DFT results

bare α-Al2O3(0001), O atom (bonded to C and Si, and to Al of the surface) of intact adsorbed SiMe3(OMe), coverage 0.73 per nm²; HSE06 ΔSCF on r²SCAN+rVV10 geometries (remark: its lab check passed, but had no case like this; at best metastable, as a reacted form is lower); core-level O 1s binding energy (from the vacuum level of the adsorbate-free surface, calibrated to one measured line) 538.84 eV; core-level O 1s binding-energy shift (relative to the substrate's own line) 3.60 eV
O-covered Mo(110) (0.50 ML, threefold sites, 2×1), surface O atom (bonded to 3 Mo, and to Si of the adsorbate; 0.3 Å above the adsorbate-free surface's top heavy atom) beside reacted SiH2Cl2 (split into ClH2Si (on O) and Cl (on Mo)), adsorption density 0.89 nm⁻²; RPBE ΔSCF on r²SCAN+rVV10 geometries (remark: its lab check passed, but had no case like this; other products may be lower); core-level O 1s binding energy (from the Fermi level, calibrated to one measured line) 531.79 eV
monoclinic HfO2(001) between TiN(111) electrodes, O atom (bonded to 3 Hf at 2.03 to 2.57 Å and 1 Ti at 2.16 Å; 2.4 Å into the monoclinic HfO2(001) from the electrode's outer plane) in a stack; PBEsol ΔSCF on r²SCAN geometries (remark: atoms' shifts narrowly missed their lab check; one small model of the interface; the oxide's binding energies are probably too high); core-level O 1s binding energy (from the Fermi level, calibrated to one measured line) 530.99 eV
a-SiO2 (4.1 OH/nm²), O atom (in a molecule with no bond to the surface; bonded to H and C; accepting an H bond from O, donating an H bond to O) of intact adsorbed MeOH, adsorption density 0.69 nm⁻²; r²SCAN ΔSCF on r²SCAN+rVV10 geometries (remark: its lab check passed, but had no case like this; one small patch, and a learned potential made the glass; the surface is metastable, as it has a lower form); core-level O 1s binding energy (from the vacuum level of the adsorbate-free surface, calibrated to one measured line) 538.78 eV; core-level O 1s binding-energy shift (relative to the substrate's own line) 0.57 eV; initial-state part of the O 1s shift (relative to the substrate's own line) 0.02 eV; final-state (screening) part of the O 1s shift (relative to the substrate's own line) 0.55 eV
Ti3AlC(001)/m-HfO2(001)/Ti3AlC(001) stack, O atom (bonded to 2 Hf at 2.00 to 2.03 Å and 1 Ti at 2.15 Å; 2.9 Å from the defect's centre; 2.1 Å into the monoclinic HfO2(001) from the electrode's outer plane) at interstitial N (0.4 Å outside the electrode's outer plane) in a stack; LAK ΔSCF on r²SCAN geometries (remark: atoms' shifts narrowly missed their lab check; one small model of the interface; the stack's own moments are left out; the oxide's binding energies are probably too high); core-level O 1s binding energy (from the Fermi level, calibrated to one measured line) 530.83 eV
ZrO2(-111) (monoclinic, hydroxylated, bridging OH at 4.5 nm⁻²), surface O atom (bonded to 2 H and Zr; accepting an H bond from O, donating an H bond to O; 0.6 Å above the adsorbate-free surface's top heavy atom) beside reacted acetylacetone (enol) (split into C5H7O2 (on Zr) and H (on O)), adsorption density 0.75 nm⁻²; r²SCAN ΔSCF on r²SCAN+rVV10 geometries (remark: its lab check passed, but had no case like this; other products may be lower); core-level O 1s binding energy (from the vacuum level of the adsorbate-free surface, calibrated to one measured line) 538.17 eV; core-level O 1s binding-energy shift (relative to the substrate's own line) 3.51 eV; initial-state part of the O 1s shift (relative to the substrate's own line) 1.64 eV; final-state (screening) part of the O 1s shift (relative to the substrate's own line) 1.87 eV
Ru(0001) with one hcp-bound O atom per four top-layer Ru atoms (2×2 periodicity), surface O atom (bonded to 3 Ru, and to Mo of the adsorbate; 0.1 Å above the adsorbate-free surface's top heavy atom) beside reacted MoOCl4 (split into Cl3MoO (on O and Ru) and Cl (on Ru)), adsorption density 0.99 nm⁻²; PBEsol ΔSCF on r²SCAN+rVV10 geometries (remark: its lab check passed, but had no case like this; other products may be lower); core-level O 1s binding energy (from the Fermi level, calibrated to one measured line) 530.66 eV
(111)-oriented TiN with O on every N site of the next growth layer and H attached to one of every three such O atoms, O atom (bonded to O, and to Ti of the surface; one of 2 alike) of intact adsorbed O2, adsorption density 1.08 nm⁻²; r²SCAN ΔSCF on r²SCAN+rVV10 geometries (remark: its lab check passed, but had no case like this; an idealized termination; at best metastable, as a reacted form is lower; a bond of the surface opens); core-level O 1s binding energy (from the Fermi level, calibrated to one measured line) 531.44 eV
a-HfO2 (6.7 OH/nm²), surface O atom (bonded to H and 2 Hf; donating an H bond to O; 2.6 Å below the surface's top heavy atom); PBEsol ΔSCF on r²SCAN+rVV10 geometries (remark: its lab check passed, but had no case like this; one small patch, and a learned potential made the glass); core-level O 1s binding energy (from the vacuum level, calibrated to one measured line) 535.43 eV; core-level O 1s binding-energy shift (relative to the substrate's own line) 0.92 eV
pristine AlN(10-10), O atom (bonded to C) of intact adsorbed CO, adsorption density 1.08 nm⁻²; HSE06 ΔSCF on r²SCAN+rVV10 geometries (remark: its lab check passed, but had no case like this; less sure, as electrons probably drifted into a level that the hole pulls down); core-level O 1s binding energy (from the vacuum level of the adsorbate-free surface, calibrated to one measured line) 539.52 eV
clean Cu(111), O atom (bonded to N, and to Cu of the surface; one of 2 alike) of intact adsorbed NO2, adsorption density 1.14 nm⁻²; RPBE ΔSCF on r²SCAN+rVV10 geometries; core-level O 1s binding energy (from the Fermi level, calibrated to one measured line) 531.55 eV
(0001) face of wurtzite-structure ZnO after hydroxylation, carrying 5.6 OH bridges per nm², O atom (in HOZn; bonded to H and Zn, and to Zn of the surface; accepting an H bond from O) of the adsorbed product of the step O-ZnEt* + H2O → O-Zn(OH)* + C2H6 (earlier: ZnEt2 binds at O-H and loses Et as C2H6), adsorption density 0.92 nm⁻²; HSE06 ΔSCF on r²SCAN+rVV10 geometries (remark: its lab check passed, but had no case like this; the slab has an unscreened polarization field; the slab's own field lowers the top's lines by roughly 0.2 eV against the substrate's; the product may have lower forms); core-level O 1s binding energy (from the vacuum level of the adsorbate-free surface, calibrated to one measured line) 534.51 eV; core-level O 1s binding-energy shift (relative to the substrate's own line) 1.39 eV
clean Ta(110), O atom (in C2H3O; bonded to C, and to 3 Ta of the surface) of reacted acetic acid (split into C2H3O (on Ta) and OH (on Ta)), adsorption density 0.81 nm⁻²; r²SCAN ΔSCF on r²SCAN+rVV10 geometries (remark: other products may be lower); core-level O 1s binding energy (from the Fermi level, calibrated to one measured line) 532.05 eV
bare NiAl(110), O atom (in CO; bonded to C) of reacted COS (split into CO (on Ni) and S (on Al and Ni)), coverage 1.08 per nm²; r²SCAN ΔSCF on r²SCAN+rVV10 geometries (remark: its lab check passed, but had no case like this; other products may be lower); core-level O 1s binding energy (from the Fermi level, calibrated to one measured line) 532.38 eV
Al2O3 on (001)-oriented Ge, mean line of the regular O atoms inside the amorphous Al2O3 in a stack; HSE06 ΔSCF (remark: one small model of the interface); core-level O 1s binding energy (from the valence band maximum of Ge, calibrated to one measured line) 530.68 eV
bare Ir(111), O atom (in CO; bonded to C) of the adsorbed product of the step CoCp(CO)2 → Co(C5H5)(CO)* + CO*, coverage 0.98 per nm²; RPBE ΔSCF on r²SCAN+rVV10 geometries (remark: its lab check passed, but had no case like this; the product may have lower forms); core-level O 1s binding energy (from the Fermi level, calibrated to one measured line) 530.17 eV
surface-fluorinated rutile GeO2(110) (5.6 F_t and 5.6 F_br per nm²), surface O atom (bonded to 3 Ge; 3.7 Å below the surface's top heavy atom; one of 6 alike); HSE06 ΔSCF on r²SCAN+rVV10 geometries (remark: its lab check passed, but had no case like this); core-level O 1s binding energy (from the vacuum level, calibrated to one measured line) 539.26 eV; core-level O 1s binding-energy shift (relative to the substrate's own line) -0.15 eV
amorphous InGaZnO4 with 6.9 OH per nm², surface O atom (bonded to Ga, and to Si of the adsorbate; 0.4 Å below the adsorbate-free surface's top heavy atom; one of 2 alike) beside the adsorbed product of the step O-H* + O-SiHCl2* → (O)2SiHCl* + HCl (earlier: SiHCl3 binds at O-H and loses Cl as HCl), coverage 0.86 per nm²; HSE06 ΔSCF on r²SCAN+rVV10 geometries (remark: its lab check passed, but had no case like this; one small patch, and a learned potential made the glass; the surface is metastable, as it has a lower form; the product may have lower forms); core-level O 1s binding energy (from the vacuum level of the adsorbate-free surface, calibrated to one measured line) 536.01 eV; core-level O 1s binding-energy shift (relative to the substrate's own line) 1.47 eV
clean NiSi(010) (Pnma setting, b the shortest axis), O atom (bonded to H, and to Si of the surface) of intact adsorbed OH, adsorption density 0.89 nm⁻²; RPBE ΔSCF on r²SCAN+rVV10 geometries (remark: its lab check passed, but had no case like this; the thin slab distorts; the surface is metastable, as it has a lower form); core-level O 1s binding energy (from the Fermi level, calibrated to one measured line) 531.45 eV
hydroxylated anatase TiO2(001), with 4.7 terminal OH per nm², surface O atom (bonded to 2 Ti; 0.9 Å below the surface's top heavy atom; one of 6 alike); r²SCAN ΔSCF on r²SCAN+rVV10 geometries (remark: the real surface's full reconstruction is left out); core-level O 1s binding energy (from the vacuum level, calibrated to one measured line) 535.73 eV; core-level O 1s binding-energy shift (relative to the substrate's own line) 0.08 eV; initial-state part of the O 1s shift (relative to the substrate's own line) -0.16 eV; final-state (screening) part of the O 1s shift (relative to the substrate's own line) 0.24 eV
amorphous HfO2 and amorphous SiO2 between TiN(001) electrodes with 1.7 more O per nm², O atom (bonded to 1 Si at 1.65 Å and 2 Hf at 2.12 to 2.35 Å; bonded to the added Si; 4.4 Å into the amorphous HfO2 from the electrode's outer plane) at Si on Hf's site (3.4 Å into the amorphous HfO2 from the electrode's outer plane) in a stack; LAK ΔSCF on r²SCAN geometries (remark: atoms' shifts narrowly missed their lab check; one small model of the interface; includes a wider rearrangement of the stack; the oxide's binding energies are probably too high); core-level O 1s binding energy (from the Fermi level, calibrated to one measured line) 531.98 eV